Computed values

[r2SCAN meta-GGA] In₄CuMg (No. 140), silver substituting for magnesium, 1 in 4 (remark: doubtful): DOS within ~0.4 eV of EF = 0.304 states/eV per atom
[r2SCAN meta-GGA] B20 NiSi (P213), Ti substituting for Ni, 1 in 16 (remark: doubtful: the average over energy may be far from the value at the Fermi level itself, and can even change the other way): DOS within ~0.4 eV of EF = 0.307 states/eV per atom
[DFT (PBEsol)] antiperovskite InSc₃N (No. 221), lithium substituting for indium, 1 in 8: DOS within ~0.4 eV of EF = 0.516 states/eV per atom
[BLYP] CuIrLa (No. 12): DOS within ~0.4 eV of EF = 0.546 states/eV per atom